crystal & symmetry & case & functional & net magnetization [μ_B/atom] & measured \\
\hline
Fe1 S4 Ti2 & F$\bar{4}$3m & - & DFT-PBEsol & 0.00 & - \\
C4H12CuN2O6 & C2/c & - & vdW-DF-cx & 0.04 & - \\
Mn1 Pt7 & I4/mmm & - & DFT-PBEsol & 0.57 & - \\
B1 Fe1 Y1 & P4/nmm & at 4 GPa & DFT-PBEsol & 0.27 & - \\
Ba4 O8 Ru1 Ti1 & Cmmm & -0.5% uniaxial strain along [010] & v2-sregTM & 0.14 & - \\
Li1 Mn1 O1 P1 & Pmma & - & DFT-PBEsol & 0.00 & - \\
Ba1 Cr1 S2 & P4/nmm & +3% biaxial strain in the (001) plane, other dimensions held & r²SCAN+SOC & 1.00 & - \\
UNI & - & sheet & PBEsol+SOC & 0.54 & - \\
C1b NiMnSb & - & +2.25% biaxial strain in the (001) plane, other dimensions held & DFT-r2SCAN & 1.35 & unstrained NiMnSb (F-43m): saturation moment per atom 1.4 μB (ground state) \\
Cr1 Rb1 Se2 & R$\bar{3}$m & spins up-up-down-down & DFT-r2SCAN & 0.00 & - \\
IrCo3Ni4Ge4 & P3m1 & - & rMS-RPBEl & 0.32 & - \\
Sr2YFeO6 & Fm-3m & - & DFT-HSE06 & 0.30 & - \\